formula	space group	case	functional	calculated band gap [eV]	lab value
zinc-blende SiGe	F-43m	-0.5% biaxial strain in the (001) plane	DFT-LDA	0.44	Si0.5Ge0.5 (alloy, amorphous): optical gap = 1.45 eV (film, hydrogenated a-Si,Ge:H, about 50 at.% Ge, glow discharge, Tauc plot)
B3 BeS	-	at p = 12 GPa	GW (G0W0 from PBE)	4.15	BeS (F-43m) at ambient pressure: band gap = 5.5 eV